Calculations on nickel zinc carbide (Ni6Zn2C) (space group No. 225) with r2SCAN meta-GGA yield a D(E) averaged from about 0.2 eV below to about 0.2 eV above E_F of 0.185 states/eV per atom.
With rev-vdW-DF2, we obtain for a (001)-oriented film of titanium oxide (Ti5O2) (approximately 8 Å thick, with V on the outermost Ti sites) an E_vac − E_F of 3.32 eV.
With HSEsol, we obtain for a (0001) film of NbCo3 (about 14 Å thick) (remark: doubtful) an E_vac − E_F of 4.73 eV.
With GGA-PBEsol, we obtain for B substituting for Si (site 1 of 2) in delta′-SrSiO3 (space group P21/c) (1 in 8) a total spin magnetic moment of the cell of 1 μB and a highest spin magnetic moment among all atomic sites of 0.346 μB.
Calculations on an isolated sheet of iridium nickel selenide (IrNi3Se8) (space group No. 164) (layer number N = 1) with MS-PBEl (remark: doubtful: it includes the strain energy of another functional's geometry) yield a heat of formation of -0.22 eV/atom.
With r²SCAN+rVV10, we obtain for the (101) surface plane of Ta-Fe compound Ta5Fe (space group No. 123) (film thickness 12.1 Å) a magnetic moment of 0.13 μB/atom.
Calculations on a neutral gallium-on-zinc antisite defect (site 1 of 2) in zinc gallium oxide (Zn3GaO4) (space group No. 121) (32-atom host supercell) with HSE06 hybrid DFT yield a D(E) averaged from about 0.4 eV below to about 0.4 eV above E_F of 0.087 states/eV per atom.
Calculations on calcium aluminum tantalum oxide (Ca2AlTaO6) (space group No. 14) with GGA-PBEsol yield a CBM effective mass of 1.40 m₀.